First-principles data

We ran DFT (r2SCAN) on ScW4Al8 (I4/mmm) and found that its formation energy is -0.13 eV per atom. We ran DFT (r2SCAN) on Ba1 Eu2 O5 Pt1 (P4/mbm, no. 127) and found that its formation energy is -2.58 eV per atom. When Ga4 Ti2 Zr1 (I4/mmm, no. 139) is calculated with DFT (r2SCAN), the formation energy is -0.58 eV per atom. When Ce1 Ga6 K2 (R-3m, no. 166) is calculated with DFT (r2SCAN), the formation energy is -0.25 eV per atom. We ran DFT (r2SCAN) on Ag1 Hg1 K1 S2 (I-4m2, no. 119) and found that its formation energy is -0.54 eV per atom. When Hg1 O6 Rb2 Se2 (R-3m, no. 166) is calculated with DFT (r2SCAN), the formation energy is -1.21 eV per atom. When NaAu2Ga2 (Pmmn) (no spin) is calculated with DFT (r2SCAN), the formation energy is -0.33 eV per atom. We ran DFT (PBE) on Al1 Na3 P2 (Ibam, no. 72) and found that its formation energy is -0.54 eV per atom.